formula; system; theory; remark; core-level Ta 4f7/2 binding energy (from the Fermi level, calibrated to one measured line) [eV]
θ-TaN(0001), with a full layer of NH in the places of the next N; "surface Ta atom (bonded to 6 N; 1.2 Å below the surface's top heavy atom; one of 12 alike)"; PBEsol ΔSCF on r2SCAN+rVV10 geometries; "its lab check passed, but had no case like this; an idealized termination; the slab is probably too thin, so it may be 0.4 eV off; its calibration, in a metal, may not carry over"; 22.14